Calculated properties

trigonal Ta3Nb3C2P4 (P-3m1) was studied in LDA, where its calculated energy band gap equals 0.00 eV. Within LDA (VWN), alpha-trimagnesium diantimonide (remark: doubtful: the k-points may have missed a band edge, or a crossing of bands) is found to have a calculated energy band gap of 0.16 eV. In experiments on it, the band gap is 0.8 eV. Within PBE, W3GeSi5 (Fmm2) (at 4 GPa) is found to have a calculated energy band gap of 0.00 eV. Within LDA, HfTi2NbN4 (P2/m) is found to have a calculated energy band gap of 0.00 eV. delta′-NbN (P63/mmc) (-3% biaxial strain in the (11-20) plane) was studied in PBE, where its calculated energy band gap equals 0.00 eV. As measured, unstrained NbN (δ, cubic, Fm-3m) has a band gap of 0 eV (a metal, no gap). Au3Ag3Sn2 (P4mm) (at 10 GPa) was studied in r2SCAN, where its calculated energy band gap equals 0.00 eV. Within HSE06@PBE, WMoSe2Te2 (P-6m2) (-0.5% biaxial strain in the (0001) plane) is found to have a calculated energy band gap of 1.04 eV. A two-dimensional (2D) nanosheet of BiSbGa2Te6 (in-plane strain: +1.5%, biaxial) was studied in GLLB-SC, where its calculated energy band gap equals 0.89 eV. Within HSE06@PBE, CuPt-ordered InGaP2 (R3m) (+1% uniaxial strain along [0001]) is found to have a calculated energy band gap of 1.42 eV. When unstrained Ga0.5In0.5P (CuPt-ordered, R3m) is measured, the band gap is 1.85 eV (298 K, ordered alloy, smallest gap observed). Within rVV10, HfC (P63/mmc) is found to have a calculated energy band gap of 0.00 eV. Sc2AlGaO6 (R3) was studied in PBE, where its calculated energy band gap equals 4.54 eV. Within PBE, trigonal CdZn3Te4 (P3m1) (uniaxial strain ∥ [0001]: +0.5%) is found to have a calculated energy band gap of 0.78 eV.